An O atom (bonded to 3 In and 1 Ga at 1.92 to 2.40 Å) in amorphous InGaO_x (In/Ga = 2/1) (quenched, defect-free, sample ID 6) was studied in r2SCAN meta-GGA (remark: such values missed their lab check; a learned potential made the glass), where its ¹⁷O NMR quadrupolar coupling parameter C_Q equals 2.12 MHz and its electric-field-gradient (EFG) asymmetry η equals 0.69.

An O atom (bonded to 2 Ga and 1 Zn; 2.95 Å from the defect) at interstitial H (charge -1; as H on metal; nearest metals Ga at 1.7 Å, Zn at 1.9 Å, Zn at 2.6 Å, Ga at 3.1 Å and Ga at 3.3 Å) in a-In–Ga–Zn–O with cation ratio In:Ga:Zn = 1:4:1 was studied in r2SCAN meta-GGA (remark: such values missed their lab check; a learned potential made the glass; usually not the lowest form at this charge), where its ¹⁷O NMR quadrupolar coupling parameter C_Q equals 4.55 MHz and its electric-field-gradient (EFG) asymmetry η equals 0.74.

Within HSE06 on r²SCAN geometries, an O atom (bonded to 2 In and 1 Ga; 3.79 Å from the defect) at an O vacancy with one H 2.5 Å away (charge -1; as H on metal; the missing O was bonded to 4 In; the metals nearest to the vacant site are In at 1.9 Å, In at 2.0 Å, In at 2.5 Å, In at 2.7 Å and Ga at 3.6 Å) in amorphous InGaZnO4 with a low mass density of 5.53 g cm⁻³ (remark: such values missed their lab check; a learned potential made the glass; metals trap two of the electrons, and in HSE06 such forms are almost never as stable as charge +1; includes a lasting rearrangement of the glass) is found to have a ¹⁷O NMR quadrupolar coupling parameter C_Q of 6.94 MHz.

Within r2SCAN meta-GGA, an O atom (bonded to 3 In and 1 Ga; 2.74 Å from the defect) at an O vacancy holding one H (charge +1; as H on metal; the missing O was bonded to 3 In and 1 Ga; nearest metals In at 2.1 Å, In at 2.3 Å, In at 2.3 Å, Ga at 2.4 Å and Ga at 3.7 Å) in amorphous In-Ga-Zn oxide (In:Ga:Zn = 3:2:1) (remark: such values missed their lab check; a learned potential made the glass) is found to have a ¹⁷O NMR quadrupolar coupling parameter C_Q of -1.60 MHz and an electric-field-gradient (EFG) asymmetry η of 0.58.